DFT results

Task: estimate the HSE06 on r²SCAN geometries result for an O atom (neighbours Ga at 1.87 Å (which has 3 O), In at 2.09 Å (5 O), In at 2.13 Å (6 O); 2.33 Å from the defect) at an O vacancy (charge +1; the missing O was bonded to 2 In and 1 Ga; nearest metals Ga at 1.3 Å, In at 2.3 Å, In at 3.0 Å, Zn at 3.1 Å and Zn at 3.6 Å) in amorphous InGaZnO₄ cooled from the melt at 270 K/ps (remark: not checked against measurements; a learned potential made the glass; it may ionize in a larger cell; this form is never the stable one in HSE06).
Answer: ¹⁷O Fermi contact term -63.9 MHz, principal ¹⁷O HFCC (smallest in magnitude) -56.1 MHz, ¹⁷O hyperfine coupling A_yy (intermediate-magnitude principal value) -56.7 MHz and largest-magnitude principal value of the ¹⁷O hyperfine tensor -79.0 MHz